{"formula": "free-standing ZrO2 slab (parent phase: polar orthorhombic Pca21, orientation: (001), cation layers: 8)", "case": "P ∥ c, 2 H2O(ads) per face and 1 H⁺ transferred (+ face → − face) per 27 Å² cell", "xc": "r²SCAN+rVV10", "remark": "not checked against measurements", "σ_surf along the 5.06 Å cell vector (tension-positive convention) [N/m]": 0.24, "surface stress τ transverse to the 5.06 Å unit-cell edge (τ > 0 tensile) [N/m]": -1.05, "surface shear stress magnitude along the 5.06 Å cell vector [N/m]": 1.02}
{"formula": "free-standing Hf0.5Zr0.5O2 slab (parent phase: polar orthorhombic Pca21, orientation: (110), cation layers: 8)", "case": "polar axis along c, alternating Hf and Zr planes, 3 HCl adsorbed per 37 Å² surface cell on each side", "xc": "r²SCAN+rVV10", "remark": "not checked against measurements", "σ_surf along the 5.06 Å cell vector (tension-positive convention) [N/m]": -2.61, "surface stress τ transverse to the 5.06 Å unit-cell edge (τ > 0 tensile) [N/m]": -1.76, "surface shear stress magnitude along the 5.06 Å cell vector [N/m]": 0.00}